First-principles data

LaLu2ScO6 (P3m1) was studied in PBE, where its ΔE_f equals -3.46 eV atom⁻¹.
BN (boron nitride) (P6_3/mmc) (+3.6% (0001) biaxial strain, out-of-plane dimension fixed) was studied in rVV10, where its strain energy equals 70.88 meV atom⁻¹ and its average in-plane normal stress (+ tensile, − compressive) equals 31.69 GPa.
Within PW91, HfMoO5 (Pm) (+1.5% (001) biaxial strain) is found to have a calculated direct band gap of 0.694 eV.
Within PBE, ScTe2Sb3Se (R3m) (remark: doubtful) is found to have a density of electronic states g(E) within roughly 0.2 eV on either side of the Fermi level of 0.169 states/eV per atom.
Within PBE, MgZnO2 (Pm) (+1% (001) biaxial strain, out-of-plane dimension fixed) is found to have a strain energy of 2.141 meV atom⁻¹ and an average in-plane normal stress (+ tensile, − compressive) of 3.732 GPa.
Ni4GeSi3 (R3) (-1.2% biaxial strain in the (0001) plane) was studied in PBE, where its a-axis length equals 6.357 angstrom, its cell parameter along the c axis equals 8.123 angstrom, its crystal density equals 6.864 g/cm³, its average nearest-neighbor distance ⟨d_NN⟩ equals 2.375 angstrom, its min. Ge–1NN distance equals 2.477 angstrom and its longest Ge bond length in the first coordination shell equals 2.481 angstrom.
Within WC, HfW2N3 (P2/m) is found to have a density of electronic states g(E) within roughly 0.4 eV on either side of the Fermi level of 0.537 states/eV per atom.
Within PBE, YbMnO2 (R-3m) (remark: not the ground state) is found to have an electron band mass of 0.65 m0.
Ge3Si3N8 (R-3m) was studied in PBEsol, where its incompressibility equals 267 GPa.
AuIn8Sb (C222) was studied in PBEsol, where its calculated band gap equals 0.00 eV.
Within PBE, B32 lithium aluminide is found to have a lowest zone-center optical phonon frequency (negative if imaginary) of 266.2 cm^-1.
Ga3AsSb2 (P3m1) was studied in r2SCAN, where its volume per atom equals 26.8 Å³ per atom.